Relaxed structures from a DFT study of these cases:
- an O vacancy with added F near the interface of orthorhombic Hf0.5Zr0.5O2(100) on amorphous SiO2
- an O vacancy near the interface of orthorhombic Hf0.5Zr0.5O2(100) on amorphous SiO2

They can include metastable forms and reference structures, such as a clean host or a free molecule. Learned potentials proposed many of the starting structures, and made any amorphous part.

A periodic cell (FHf25O173Si37Zr25, charge +1), relaxed in HSE06:
261
Lattice="11.3069 0 0 0.0483 11.343 0 0 0 25.8547" pbc="T T T"
O 6.231 1.103 0.043
O 7.788 2.978 0.014
O 3.029 5.916 0.041
O 8.644 5.932 0.029
O 5.071 7.581 0.147
O 9.779 7.968 0.175
O 7.332 8.902 0.158
O 11.335 10.088 0.248
O 5.315 4.377 0.307
O 0.472 6.801 0.343
O 2.6 10.775 0.314
F 10.111 2.394 0.385
O 8.522 0.31 0.501
Hf 1.248 4.93 0.833
Hf 3.608 9.089 0.842
Zr 9.213 4.197 1.027
Zr 6.6 10.701 1.176
Hf 10.474 0.561 1.266
Zr 2.487 1.472 1.255
Hf 5.969 2.864 1.277
Zr 4.643 5.87 1.368
Hf 8.177 7.452 1.392
Zr 11.298 8.41 1.527
O 4.332 1.89 1.96
O 1.937 8.761 1.969
O 11.003 4.216 2.071
O 6.523 6.503 2.058
O 5.026 10.171 2.279
O 0.706 1.107 2.459
O 2.005 3.239 2.496
O 7.535 3.479 2.49
O 2.84 5.596 2.482
O 8.804 5.657 2.637
O 4.177 7.817 2.588
O 6.566 0.963 2.681
O 9.625 7.988 2.725
O 7.409 9.245 2.716
O 10.599 10.335 2.715
O 9.68 1.844 2.914
O 5.152 4.382 2.939
O 2.821 0.062 2.98
O 0.549 6.815 2.984
Zr 0.17 2.9 3.585
Zr 2.407 7.453 3.637
Zr 4.641 0.687 3.666
Zr 7.009 5.221 3.707
Hf 5.633 8.682 3.867
Hf 7.948 1.932 3.993
Hf 3.345 4.155 3.969
Zr 9.094 9.637 4.023
Hf 1.142 10.979 4.001
Hf 10.24 6.329 4.073
O 1.293 8.973 4.529
O 3.624 2.175 4.586
O 10.337 4.322 4.591
O 5.892 6.741 4.56
O 8.191 11.303 4.572
O 5.122 10.399 4.944
O 0.462 1.338 5.024
O 2.774 5.905 5.045
O 7.272 3.641 5.079
O 1.641 3.626 5.227
O 9.637 8.077 5.185
O 3.943 8.206 5.193
O 6.159 1.383 5.298
O 8.437 5.889 5.265
O 10.703 10.407 5.342
O 7.228 8.984 5.434
O 2.502 11.203 5.642
O 9.191 2.127 5.723
O 4.712 4.412 5.676
O 0.239 6.601 5.714
Zr 2.302 1.89 6.283
Zr 9.091 4.142 6.341
Zr 4.566 6.443 6.266
Zr 0.1 8.678 6.338
Zr 6.864 11.012 6.271
Hf 10.337 0.712 6.633
Hf 5.813 2.989 6.648
Hf 8.108 7.486 6.646
Hf 3.634 9.777 6.587
Hf 1.353 5.2 6.668
O 6.404 6.352 7.14
O 1.946 8.659 7.134
O 4.114 1.848 7.209
O 10.934 4.086 7.209
O 8.665 10.924 7.192
O 0.815 1.205 7.58
O 5.401 10.318 7.573
O 7.592 3.513 7.72
O 3.127 5.757 7.658
O 9.887 8.023 7.685
O 4.269 8.07 7.835
O 6.515 1.236 7.947
O 1.981 3.469 7.943
O 8.752 5.769 7.865
O 11.021 10.288 7.855
O 0.755 6.367 8.337
O 7.488 8.682 8.261
O 3.064 10.911 8.337
O 9.758 1.851 8.403
O 5.223 4.05 8.405
Zr 4.743 0.72 8.945
Zr 6.925 5.284 8.936
Zr 2.513 7.497 8.889
Zr 9.223 9.806 8.905
Zr 0.179 2.95 8.962
Hf 10.213 6.478 9.207
Hf 1.226 10.885 9.156
Hf 5.692 8.766 9.279
Hf 7.919 1.993 9.355
Hf 3.418 4.091 9.37
O 1.211 8.831 9.646
O 5.699 6.686 9.688
O 10.323 4.419 9.847
O 8.25 0.004 9.968
O 3.542 2.031 10.003
O 0.649 1.281 10.092
O 2.734 5.889 10.247
O 9.594 8.222 10.239
O 5.18 10.534 10.193
O 7.304 3.767 10.407
O 8.413 6.029 10.413
O 10.714 10.446 10.377
O 3.894 8.268 10.534
O 6.19 1.517 10.61
O 1.61 3.602 10.636
O 7.028 9.014 10.911
O 4.672 4.373 11.043
O 11.316 6.616 11.018
O 9.156 2.266 11.138
O 2.262 10.898 11.11
Zr 2.171 1.603 11.523
Zr 9.039 4.332 11.51
Zr 4.449 6.47 11.453
Zr 0.125 8.728 11.451
Hf 9.969 0.463 11.687
Zr 6.732 11.018 11.663
Hf 8.229 7.616 11.845
Hf 1.22 5.318 11.87
Hf 5.898 3.101 12.116
O 6.378 6.436 12.153
O 1.817 8.287 12.274
Hf 3.335 9.561 12.329
O 10.859 4.033 12.537
O 0.265 1.529 12.592
O 8.434 11.17 12.59
O 3.003 5.856 12.83
O 9.9 8.222 12.879
O 3.451 1.006 12.964
O 8.775 5.859 12.997
O 10.947 10.374 12.959
O 6.064 1.312 13.115
O 5.168 10.435 13.051
O 7.446 3.867 13.22
O 4.614 7.794 13.178
O 1.889 3.3 13.283
Si 0.275 2.902 13.428
O 7.28 8.351 13.515
O 4.517 3.444 13.563
Si 6.106 7.295 13.571
Si 4.784 0.537 13.772
O 0.809 5.882 13.788
Si 10.346 9.301 14.034
Si 7.816 5.202 14.154
O 2.713 9.89 14.189
Si 2.288 6.148 14.333
Si 3.162 3.523 14.398
O 6.5 6.084 14.615
O 0.329 8.745 14.809
O 11.042 2.663 14.878
O 2.902 4.907 15.175
O 2.555 7.466 15.195
Si 1.891 8.948 15.195
O 9.216 9.568 15.152
O 4.748 0.665 15.395
O 2.869 2.363 15.485
O 8.697 4.981 15.481
O 0.37 0.272 16.002
Si 11.07 1.745 16.21
Si 4.091 1.802 16.382
O 9.569 7.307 16.47
O 9.52 1.556 16.61
O 5.069 3.094 16.572
Si 9.253 8.893 16.642
Si 9.424 5.724 16.741
O 1.806 9.548 16.712
O 10.811 4.962 17.083
Si 0.564 10.477 17.173
O 0.56 2.602 17.321
O 7.492 2.964 17.405
O 7.832 9.065 17.439
O 10.48 9.647 17.4
Si 6.032 3.483 17.811
O 3.646 1.34 17.875
Si 8.731 2.092 17.908
Si 11.099 3.761 18.149
O 8.616 5.493 18.099
O 6.083 5.06 18.195
O 0.851 11.301 18.539
O 8.198 0.829 18.741
O 9.759 3.037 18.736
Si 7.134 8.815 18.902
Si 7.34 5.71 19.026
O 5.533 2.628 19.087
O 5.518 8.969 19.144
O 7.354 7.281 19.323
Si 4.215 1.738 19.363
O 0.678 4.251 19.38
O 1.412 6.761 19.727
O 7.839 9.847 19.924
O 0.664 9.24 19.975
Si 0.376 10.813 20.006
Si 8.57 11.276 20.038
O 4.619 0.392 20.136
O 10.131 11.062 20.215
O 3.286 2.535 20.439
O 7.471 4.909 20.418
Si 1.183 5.326 20.439
O 3.169 8.623 20.43
Si 1.637 8.127 20.56
Si 4.774 8.687 20.573
O 2.592 4.916 21.082
O 1.081 0.232 21.199
O 8.048 0.754 21.321
O 5.089 4.205 21.299
O 5.306 7.325 21.277
Si 3.576 3.736 21.522
Si 4.709 0.019 21.713
Si 6.619 4.456 21.711
O 0.136 5.518 21.671
O 5.175 9.815 21.669
O 1.118 7.898 22.086
O 7.282 3.119 22.312
O 3.326 0.174 22.49
O 5.756 0.959 22.498
Si 7.265 1.52 22.465
Si 1.751 0.412 22.639
O 6.587 5.645 22.814
Si 0.461 6.607 22.831
Si 5.569 6.898 22.811
O 3.41 3.432 23.108
O 1.473 1.863 23.282
O 4.164 6.58 23.525
O 6.28 8.101 23.664
O 1.245 10.667 23.727
O 1.642 6.114 23.81
O 10.46 6.843 23.751
O 8.029 1.165 23.858
Si 2.515 2.687 24.251
Si 2.914 6.804 24.526
O 2.75 8.33 25.033
Si 5.99 8.601 25.14
O 3.346 1.763 25.274
Si 10.267 6.484 25.334
Si 1.216 10.87 25.31
Si 7.759 1.431 25.397
O 1.75 3.59 25.378
O 5.241 10.005 25.503
O 10.689 4.857 25.552
O 0.712 1.013 25.802

A periodic cell (FHf25O173Si37Zr25, charge +1), relaxed in HSE06:
261
Lattice="11.3069 0 0 0.0483 11.343 0 0 0 25.8547" pbc="T T T"
O 0.538 1.102 0.012
O 3.041 5.919 0.033
O 6.802 1.138 0.21
O 0.551 6.838 0.244
O 5.087 7.649 0.214
O 9.806 7.95 0.16
O 7.381 8.897 0.213
O 5.33 4.216 0.306
O 0.048 10.074 0.262
O 2.538 10.92 0.364
Zr 2.383 1.777 0.995
Zr 9.22 4.265 1.018
Hf 1.244 5.035 0.976
Hf 3.651 9.248 0.968
Zr 4.716 5.83 1.285
Zr 6.835 10.666 1.348
Hf 5.893 2.747 1.414
Hf 8.227 7.437 1.42
Zr 0.078 8.389 1.448
Hf 10.512 0.386 1.538
O 4.219 1.704 1.853
O 10.989 3.86 1.887
O 6.609 6.268 1.918
O 1.997 8.578 1.933
O 8.771 10.747 1.91
O 7.642 3.378 2.357
O 5.258 10.122 2.397
O 0.905 1.053 2.511
O 2.013 3.347 2.494
O 3.048 5.579 2.505
O 8.876 5.657 2.639
O 4.239 7.845 2.633
O 9.799 7.963 2.674
O 6.473 1.023 2.767
O 11.013 10.196 2.819
O 9.751 1.727 2.927
O 5.224 4.161 2.935
O 0.638 6.472 2.864
O 7.418 8.799 2.913
O 3.013 10.872 3.131
Zr 0.242 2.851 3.626
Zr 2.482 7.389 3.63
Zr 4.583 0.552 3.688
Zr 7.051 5.162 3.67
Zr 9.21 9.7 3.833
Hf 7.959 1.848 4.01
Hf 3.397 4.11 3.998
Hf 5.647 8.626 3.978
Hf 10.284 6.349 4.079
Hf 1.275 10.897 4.071
O 3.547 2.065 4.523
O 10.38 4.294 4.52
O 5.863 6.587 4.501
O 1.298 8.826 4.542
O 8.136 11.191 4.581
O 0.497 1.306 5.05
O 7.307 3.579 5.015
O 2.776 5.841 5.058
O 9.585 8.099 5.128
O 5.085 10.371 5.054
O 1.672 3.586 5.232
O 8.474 5.844 5.247
O 3.953 8.114 5.26
O 10.717 10.384 5.339
O 6.199 1.331 5.351
O 7.044 8.887 5.626
O 9.219 2.071 5.699
O 4.709 4.314 5.683
O 0.221 6.568 5.717
O 2.494 11.147 5.771
Zr 2.309 1.854 6.32
Zr 9.114 4.105 6.313
Zr 4.583 6.368 6.292
Zr 0.088 8.654 6.326
Zr 6.862 10.939 6.322
Hf 10.363 0.668 6.646
Hf 8.12 7.462 6.633
Hf 3.659 9.716 6.649
Hf 5.84 2.918 6.668
Hf 1.363 5.165 6.665
O 6.422 6.291 7.122
O 4.132 1.799 7.216
O 10.947 4.033 7.176
O 1.935 8.618 7.16
O 8.677 10.894 7.211
O 0.827 1.174 7.611
O 7.618 3.473 7.691
O 3.139 5.708 7.665
O 9.901 7.989 7.672
O 5.415 10.273 7.668
O 1.99 3.436 7.936
O 8.771 5.726 7.854
O 4.278 8.019 7.874
O 11.033 10.256 7.863
O 6.518 1.203 7.992
O 0.762 6.315 8.337
O 7.519 8.619 8.318
O 9.767 1.82 8.404
O 5.241 4.017 8.408
O 3.083 10.86 8.396
Zr 6.942 5.255 8.925
Zr 2.509 7.468 8.897
Zr 9.227 9.775 8.917
Zr 4.752 0.676 8.989
Zr 0.186 2.923 8.966
Hf 10.217 6.452 9.199
Hf 1.231 10.853 9.173
Hf 5.708 8.743 9.311
Hf 7.937 1.96 9.364
Hf 3.43 4.067 9.367
O 5.717 6.652 9.692
O 1.221 8.802 9.667
O 10.318 4.393 9.825
O 3.546 2.01 10.007
O 8.316 11.324 9.987
O 0.64 1.254 10.109
O 9.607 8.193 10.244
O 2.746 5.862 10.251
O 5.179 10.508 10.258
O 7.313 3.74 10.396
O 8.419 6.008 10.408
O 10.722 10.416 10.386
O 6.203 1.489 10.644
O 1.608 3.585 10.61
O 3.901 8.239 10.555
O 7.041 9.004 10.939
O 4.675 4.348 11.045
O 11.327 6.595 11.011
O 9.171 2.253 11.14
O 2.266 10.881 11.135
Zr 2.177 1.586 11.522
Zr 9.045 4.316 11.5
Zr 4.463 6.447 11.457
Zr 0.13 8.704 11.461
Hf 9.986 0.451 11.687
Zr 6.737 11.001 11.708
Hf 8.239 7.596 11.845
Hf 1.242 5.31 11.859
Hf 5.906 3.081 12.12
O 6.386 6.429 12.159
O 1.818 8.278 12.302
Hf 3.34 9.541 12.355
O 10.872 4.037 12.504
O 0.278 1.53 12.607
O 8.45 11.177 12.608
O 3.008 5.875 12.835
O 9.898 8.219 12.885
O 3.461 1.026 12.966
O 8.782 5.845 12.991
O 10.957 10.37 12.959
O 5.161 10.433 13.096
O 6.067 1.308 13.153
O 1.911 3.339 13.224
O 7.456 3.854 13.212
O 4.621 7.789 13.191
Si 0.302 2.925 13.398
O 7.29 8.339 13.523
O 4.538 3.47 13.567
Si 6.112 7.288 13.577
Si 4.774 0.543 13.796
O 0.805 5.894 13.772
Si 10.331 9.312 14.031
Si 7.816 5.191 14.144
O 2.695 9.899 14.212
Si 2.274 6.18 14.332
Si 3.164 3.566 14.365
O 6.501 6.07 14.614
O 0.298 8.762 14.835
O 11.127 2.749 14.87
O 9.184 9.601 15.128
O 2.898 4.937 15.164
O 2.516 7.49 15.221
Si 1.856 8.978 15.227
O 4.703 0.684 15.418
O 2.828 2.396 15.428
O 8.694 4.979 15.473
O 0.318 0.319 16.006
Si 11.074 1.819 16.184
Si 4.023 1.845 16.357
O 9.495 1.71 16.485
O 9.506 7.341 16.456
O 5.014 3.124 16.56
Si 9.189 8.929 16.616
Si 9.386 5.756 16.729
O 1.74 9.601 16.739
O 10.776 5.011 17.091
Si 0.482 10.528 17.183
O 0.542 2.649 17.33
O 7.43 2.983 17.409
O 7.75 9.107 17.382
O 10.404 9.683 17.396
O 3.505 1.44 17.84
Si 8.709 2.128 17.823
Si 5.97 3.495 17.807
Si 11.056 3.8 18.145
O 8.558 5.52 18.074
O 6.02 5.07 18.196
O 0.645 0.043 18.549
O 8.256 0.765 18.538
O 9.714 3.053 18.705
Si 7.046 8.863 18.843
Si 7.28 5.754 18.99
O 5.454 2.627 19.073
O 5.438 9.04 19.119
O 7.256 7.328 19.247
Si 4.079 1.813 19.325
O 0.617 4.309 19.381
O 1.266 6.877 19.679
O 7.764 9.886 19.865
Si 8.471 11.327 19.931
O 0.602 9.365 20.008
Si 0.248 10.921 20.034
O 4.353 0.417 20.059
O 10.002 11.128 20.31
O 3.219 2.664 20.421
O 7.44 5.012 20.409
Si 1.136 5.428 20.387
O 3.107 8.663 20.396
Si 1.563 8.217 20.538
Si 4.708 8.778 20.56
O 2.602 5.095 20.949
O 7.77 0.937 21.035
O 0.927 0.388 21.215
O 5.049 4.341 21.271
O 5.283 7.46 21.307
Si 3.528 3.897 21.457
Si 4.524 0.117 21.641
O 5.073 9.939 21.639
Si 6.572 4.598 21.699
O 0.161 5.555 21.68
O 1.072 7.976 22.068
O 5.536 1.17 22.323
Si 7.068 1.642 22.263
O 7.198 3.239 22.292
O 3.172 0.251 22.468
Si 1.614 0.55 22.648
O 6.565 5.776 22.81
Si 0.479 6.665 22.82
Si 5.558 7.043 22.843
O 3.291 3.641 23.05
O 1.369 2.026 23.27
O 7.827 1.13 23.597
O 4.175 6.697 23.577
O 10.46 6.847 23.722
O 6.263 8.236 23.713
O 1.683 6.231 23.793
O 1.132 10.824 23.762
Si 2.49 2.806 24.179
Si 2.922 6.911 24.584
O 3.348 1.764 25.049
Si 8.03 1.558 25.093
O 2.806 8.427 25.139
Si 6 8.689 25.218
Si 10.294 6.494 25.3
Si 1.151 10.979 25.352
F 9.267 0.586 25.532
O 8.463 3.006 25.517
O 1.846 3.53 25.558
O 10.776 4.896 25.594
O 5.321 10.11 25.627
O 8.684 5.937 25.835

A periodic cell (Hf25O174Si37Zr25), relaxed in r2SCAN:
261
Lattice="11.3069 0 0 0.0483 11.343 0 0 0 25.8547" pbc="T T T"
O 2.946 6.016 0.049
O 6.421 1.171 0.09
O 5.016 7.612 0.132
O 9.736 8.012 0.117
O 9.593 2.165 0.191
O 7.289 8.884 0.154
O 11.309 10.134 0.207
O 5.082 4.342 0.261
O 0.419 6.826 0.268
O 2.565 10.802 0.301
O 8.497 0.09 0.62
Hf 1.176 4.967 0.785
Hf 3.589 9.119 0.833
Zr 9.142 4.153 0.875
Zr 6.617 10.751 1.113
Hf 10.419 0.612 1.234
Hf 5.928 2.893 1.196
Zr 2.475 1.468 1.265
Zr 4.583 5.874 1.343
Hf 8.153 7.447 1.356
Zr 11.262 8.449 1.465
O 4.348 1.816 1.92
O 10.985 3.996 1.903
O 1.911 8.734 1.925
O 6.514 6.43 1.968
O 5.016 10.136 2.271
O 0.694 1.072 2.447
O 7.528 3.424 2.437
O 2.028 3.194 2.536
O 2.812 5.558 2.474
O 8.818 5.63 2.583
O 4.148 7.799 2.583
O 6.558 0.913 2.725
O 9.628 7.967 2.681
O 7.388 9.161 2.745
O 10.616 10.306 2.719
O 5.138 4.351 2.921
O 0.527 6.705 2.906
O 2.803 0.013 2.985
O 9.673 1.776 2.95
Zr 4.645 0.651 3.649
Zr 0.159 2.874 3.561
Zr 7.011 5.193 3.647
Zr 2.372 7.413 3.606
Hf 5.609 8.678 3.841
Hf 7.926 1.905 3.967
Hf 3.342 4.128 3.957
Hf 10.218 6.331 4.033
Zr 9.089 9.629 3.971
Hf 1.107 10.955 3.971
O 10.328 4.318 4.531
O 5.872 6.712 4.51
O 1.24 8.926 4.487
O 3.621 2.146 4.581
O 8.18 11.275 4.587
O 0.452 1.316 5.019
O 2.759 5.88 5.038
O 5.099 10.377 4.959
O 7.257 3.621 5.051
O 1.634 3.607 5.238
O 8.42 5.881 5.242
O 9.614 8.069 5.158
O 3.913 8.189 5.189
O 6.148 1.364 5.317
O 10.693 10.399 5.349
O 7.175 8.952 5.473
O 9.181 2.111 5.727
O 4.699 4.383 5.683
O 0.223 6.574 5.692
O 2.471 11.159 5.651
Zr 4.562 6.431 6.238
Zr 2.298 1.862 6.27
Zr 9.083 4.133 6.309
Zr 0.09 8.662 6.32
Zr 6.858 10.986 6.275
Hf 10.332 0.7 6.62
Hf 5.809 2.971 6.637
Hf 1.349 5.183 6.65
Hf 8.095 7.477 6.625
Hf 3.633 9.76 6.577
O 6.401 6.328 7.124
O 1.944 8.628 7.117
O 4.112 1.822 7.212
O 10.929 4.06 7.186
O 8.664 10.911 7.201
O 0.803 1.188 7.59
O 5.391 10.301 7.601
O 7.586 3.499 7.711
O 3.124 5.734 7.658
O 9.873 8.009 7.674
O 4.274 8.053 7.834
O 8.755 5.753 7.861
O 11.022 10.271 7.862
O 6.517 1.221 7.97
O 1.977 3.454 7.956
O 0.74 6.347 8.333
O 7.477 8.653 8.277
O 3.05 10.886 8.349
O 9.743 1.83 8.418
O 5.213 4.024 8.417
Zr 6.921 5.276 8.927
Zr 2.51 7.485 8.879
Zr 9.213 9.799 8.907
Zr 4.736 0.709 8.955
Zr 0.168 2.942 8.962
Hf 10.204 6.476 9.197
Hf 1.213 10.886 9.152
Hf 5.681 8.762 9.28
Hf 7.911 1.989 9.356
Hf 3.41 4.088 9.364
O 1.204 8.823 9.644
O 5.681 6.675 9.687
O 10.307 4.415 9.841
O 3.522 2.024 10.007
O 8.276 11.341 9.981
O 0.63 1.272 10.114
O 9.595 8.212 10.245
O 5.154 10.519 10.229
O 2.72 5.878 10.256
O 7.293 3.759 10.417
O 8.4 6.033 10.418
O 10.704 10.442 10.385
O 3.884 8.265 10.542
O 6.174 1.514 10.635
O 1.597 3.598 10.663
O 7.023 8.999 10.921
O 11.308 6.603 11.028
O 4.658 4.353 11.061
O 2.248 10.883 11.128
O 9.152 2.259 11.157
Zr 2.17 1.602 11.54
Zr 9.035 4.332 11.516
Zr 4.445 6.461 11.462
Zr 0.138 8.725 11.456
Hf 9.981 0.464 11.695
Zr 6.738 11.012 11.678
Hf 8.235 7.615 11.849
Hf 1.218 5.317 11.879
Hf 5.895 3.096 12.131
O 6.381 6.429 12.164
O 1.834 8.269 12.291
Hf 3.348 9.562 12.322
O 10.86 4.035 12.549
O 0.259 1.526 12.622
O 8.454 11.151 12.611
O 3.003 5.843 12.852
O 9.9 8.226 12.892
O 3.464 1.006 12.985
O 8.778 5.862 13.017
O 10.973 10.378 12.972
O 6.078 1.309 13.147
O 5.175 10.422 13.083
O 7.443 3.862 13.244
O 4.613 7.794 13.195
O 1.885 3.291 13.323
Si 0.266 2.905 13.448
O 7.284 8.353 13.528
O 4.523 3.447 13.597
Si 6.108 7.294 13.581
Si 4.795 0.529 13.797
O 0.8 5.887 13.808
Si 10.351 9.309 14.041
Si 7.817 5.2 14.172
O 2.713 9.897 14.188
Si 3.164 3.52 14.431
Si 2.284 6.147 14.351
O 6.501 6.085 14.634
O 0.329 8.743 14.827
O 11.001 2.678 14.894
O 2.894 4.908 15.204
O 2.559 7.47 15.209
Si 1.895 8.955 15.199
O 9.219 9.589 15.159
O 4.763 0.658 15.424
O 2.89 2.363 15.532
O 8.699 4.979 15.504
O 0.387 0.283 15.975
Si 11.081 1.752 16.221
Si 4.123 1.801 16.419
O 9.572 7.322 16.468
O 5.11 3.093 16.601
Si 9.261 8.912 16.649
O 9.551 1.531 16.684
Si 9.439 5.736 16.75
O 1.818 9.564 16.718
O 10.839 4.983 17.071
Si 0.574 10.501 17.165
O 0.598 2.622 17.305
O 7.545 2.988 17.441
O 10.491 9.669 17.405
O 7.847 9.084 17.46
Si 6.076 3.494 17.839
O 3.699 1.33 17.92
Si 8.775 2.115 17.975
Si 11.154 3.79 18.141
O 8.656 5.512 18.126
O 6.121 5.075 18.221
O 0.798 0.02 18.513
O 8.222 0.885 18.845
O 9.824 3.073 18.766
Si 7.174 8.836 18.939
O 5.584 2.637 19.116
Si 7.379 5.722 19.061
O 5.56 9.007 19.184
O 0.768 4.296 19.339
Si 4.27 1.743 19.409
O 7.389 7.297 19.356
O 1.5 6.809 19.713
O 0.715 9.285 19.911
O 7.906 9.856 19.955
Si 0.42 10.859 19.993
Si 8.609 11.299 20.122
O 4.704 0.423 20.212
O 10.182 11.106 20.264
O 7.522 4.912 20.447
Si 1.247 5.371 20.418
O 3.314 2.55 20.456
Si 1.675 8.184 20.549
O 3.204 8.704 20.47
Si 4.814 8.721 20.616
O 2.64 4.949 21.09
O 1.181 0.263 21.158
O 5.136 4.208 21.281
O 5.31 7.326 21.282
O 8.076 0.713 21.434
Si 3.619 3.76 21.532
O 0.159 5.568 21.613
Si 6.659 4.442 21.738
O 5.243 9.829 21.722
Si 4.781 0.039 21.795
O 1.096 7.965 22.055
O 7.325 3.11 22.339
O 3.373 0.183 22.534
Si 1.797 0.458 22.628
O 5.812 0.96 22.62
Si 7.335 1.515 22.601
O 6.592 5.641 22.832
Si 0.446 6.658 22.788
Si 5.563 6.887 22.822
O 3.474 3.475 23.12
O 1.521 1.924 23.236
O 4.149 6.574 23.525
O 10.426 6.882 23.681
O 6.268 8.096 23.663
O 1.228 10.737 23.704
O 1.626 6.164 23.765
O 8.141 1.205 23.96
Si 2.545 2.736 24.245
Si 2.884 6.863 24.506
O 2.736 8.403 24.971
Si 5.952 8.623 25.128
O 3.346 1.793 25.271
O 1.757 3.665 25.329
Si 10.21 6.518 25.267
Si 1.184 10.941 25.29
Si 8.06 1.591 25.533
O 10.653 4.878 25.464
O 5.217 10.045 25.455
O 7.554 3.221 25.719
O 0.687 1.095 25.785
O 8.603 5.976 25.791
